First-principles data

Mg-for-Ti substitution at the (131) twin interface in TiSi₂ with the C54 structure, one solute atom per 0.73 nm², with a the shortest axis and c the longest by DFT (PBEsol) (remark: not checked against measurements) → segregation energy from a substitutional site in bulk TiSi2 (negative if bound) (most stable site) -0.49 eV
Mn substituting for Si at the coincidence interface of C54 TiSi2(001) with two sheets of graphene, substituting on the most open Si site, one solute atom per 0.59 nm², matched at 1:4 surface cells, rotated by 0.1°, graphene strained by -2.8% and -3.4%, with a the shortest axis and c the longest by r²SCAN+rVV10 (remark: not checked against measurements; an idealized interface, with no sites tried inside the graphene) → segregation energy from a substitutional site in bulk TiSi2 (negative if bound) -0.97 eV